Calculated properties

formula & symmetry & system & theory & calculated band gap [eV] & experiment \\
\hline
Pt2AuPd5 & I4/mmm & - & GGA-PBEsol & 0.0 & - \\
Al2TeS & P4/mmm & - & r2SCAN-L & 0.0 & - \\
VRu & - & (110) film, about 13 Å thick & GGA-PBEsol & 0.0 & - \\
tetragonal Pd$_4$Pt$_4$In & I4/mmm & - & HISS & 0.0 & - \\
trigonal Ti$_3$TaGa$_2$C$_2$(11$\bar{2}$0) surface & P3m1 & 4.6 Å film & GGA-PBEsol & 0.0 & - \\
orthorhombic Sc$_4$CP$_2$ & Pbam & - & HSE & 0.0 & - \\
orthorhombic CuGe$_2$As$_3$(010) surface & Imm2 & 5.9 Å film & HISS+SOC & 0.0 & - \\
trigonal ordered Hf$_{0.75}$Ti$_{0.25}$Se$_2$ & P$\bar{3}$m1 & - & optPBE-vdW & 0.1 & - \\
monoclinic ZnPSeS$_2$ & C2/m & - & HSE06+D3 & 2.8 & - \\
orthorhombic SrMgGe$_3$(110) surface & Cmcm & 8.5 Å film & GGA-PBEsol & 0.0 & - \\
tetragonal CrZn$_4$(110) surface & I4/m & 12.6 Å film & PBEsol+DMFT & 0.0 & - \\
orthorhombic CaRhBi(010) surface & Pnma & 9.3 Å film & TM & 0.0 & - \\
MgMnGe & - & (100) film, about 8 Å thick & GGA-PBEsol & 0.0 & - \\
TaMn2Si & Fm-3m & (110) surface, 6.2 Å film & HSE & 0.0 & - \\
L21 ZrPd$_2$In & - & - & PBEsol+DMFT & 0.0 & band gap 0 eV (Heusler, a metal, no gap) \\
monoclinic ordered KAlSe$_{0.5}$S$_{0.5}$Te & C2 & - & DD-r2SCANH & 4.3 & - \\